When a (100)-oriented surface of double perovskite Sr₂CuWO₆ (8.0 Å slab) is calculated with DFT (LDA), the net magnetization is 0.00 Bohr magnetons per atom. When tetragonal SmSF (space group P4/nmm) is calculated with PBEsol+SOC, the density of states within about 0.2 eV of the Fermi energy is 2.671 states/eV per atom, the maximum local spin moment is 5.074 μB and the highest atom-resolved orbital moment mL in absolute value is 2.251 μB.